Compound	Symmetry	System	Theory	Remark	Result
La3N2Sb	P21/m, #11	-	r2SCAN	-	formation energy -1.52 eV/atom
LaOSbZn	P4/nmm, #129	-	HSE06	-	calculated least direct gap 0.59 eV; calculated band gap with spin-orbit coupling 0.35 eV
Er6Ni2Sn	Immm, #71	(100) surface, spin-paired calculation	r2SCAN	-	surface energy 1.18 J/m2
chalcopyrite As2MgSi	-	temperature: 300	Boltzmann equation in PBEsol	-	mean lattice thermal conductivity at 300 K by the Boltzmann equation in PBEsol 11.41 W/(m K); lattice thermal conductivity in its worst direction at 300 K by the Boltzmann equation in PBEsol 10.82 W/(m K); ratio of the best direction's lattice thermal conductivity to the worst's at 300 K by the Boltzmann equation in PBEsol 1.08; mean width of the phonons, as a share of their frequency, at 300 K by the Boltzmann equation in PBEsol 0.71 %; share of the lattice thermal conductivity that is tunnelling between modes at 300 K by the Boltzmann equation in PBEsol 1.13 %
Ag2CdSiSe2S2	Pc	(230) surface	r2SCAN	perhaps lowered by a distortion	surface energy 0.28 J/m2
1T-RhTe2	-	-	r2SCAN	-	root-mean-square Fermi velocity 7.32 10⁵ m/s; plasma frequency along a 5.96 eV; plasma frequency along b 5.96 eV; plasma frequency along c 4.57 eV
Hf2Ti2N3	C2/m	-	r2SCAN	-	width of the hyperbolic range of photon energy 0.00 eV; chroma C* 5; lightness L* 75.8; redness a* -1; yellowness b* -5; least plasma energy over polarisations 3.26 eV
Y2Ru2O7	Fd-3m	-	r2SCAN	-	volume 11.9 Å³/atom
Ba3Pd6Pb5	Immm	-	r2SCAN	-	volume 25.4 Å³/atom
Cu2FeGeS4	I-42m	-	HSE06	-	calculated band gap 1.94 eV
pyrochlore Gd2O7Zr2	-	-	HSE06	-	calculated band gap 4.60 eV
O9Sc4Sr3	R3, #146	-	r2SCAN	-	formation energy -3.52 eV/atom